Computed values

r2SCAN run on amorphous InGaZnO4 of low density (4.75 g/cm³), O atom (bonded to 2 In and 1 Ga; 2.93 Å from the defect) at interstitial H (charge +1; as a hydroxyl; nearest metals In at 2.5 Å, In at 2.6 Å, In at 2.7 Å, Zn at 2.9 Å and Ga at 3.2 Å) (remark: not checked against measurements; a learned potential made the glass; without the cell's charged background, about 0.2 eV higher per unit of positive charge; with the core hole its sign may differ) finished: initial-state contribution to the O 1s binding energy shift from the average over O atoms in the defect-free film = -0.02 eV, initial-state chemical shift of the O 1s XPS binding energy from the same atom's defect-free value = 0.16 eV
HSE06 run on Si, substitutional oxygen, in its lowest form at each charge finished: relaxation volume in charge state 0 = -15.8 Å^3, min. slope of formation energy vs. (001) biaxial tensile strain across orientational variants of the defect, charge 0 = 9 meV/%, (dE_f/dε_∥)_max over orientations, (001) biaxial strain, tension positive, q = 0 = 347 meV/%, strain derivative of the defect formation energy for uniaxial stress along [110] (tensile strain positive), charge state 0, minimum over defect orientations = 4 meV/%, rate of change of the formation energy with uniaxial-stress tensile strain along [110], q = 0, highest value over orientations = 171 meV/%